First-principles data

When a nitrogen interstitial paired with scandium incorporated on the gallium sublattice in gallium nitride (GaN) (charge +2, spin 1/2, about Cs symmetry, nucleus: Ga with 3 N at 1.87 Å, 2.56 Å from the atom with the most spin) is calculated with r2SCAN on HSE06 geometries, the ⁶⁹Ga quadrupole coupling constant is 105 MHz and the Voronoi spin population of the atom is 0.000 electrons. We ran r2SCAN on HSE06 geometries on iron incorporated on the gallium sublattice paired with beryllium incorporated on the gallium sublattice in monoclinic gallium(III) oxide (charge -1, spin 5/2, on the Ga site with 4 O at a mean 1.84 Å and the Ga site with 6 O at a mean 2.00 Å, about C1 symmetry, nucleus: Ga with 6 O at 1.92 to 2.18 Å, 2.94 Å from the atom with the most spin) and found that its ⁶⁹Ga quadrupole coupling constant is 10.4 MHz and its Voronoi spin population of the atom is 0.003 electrons.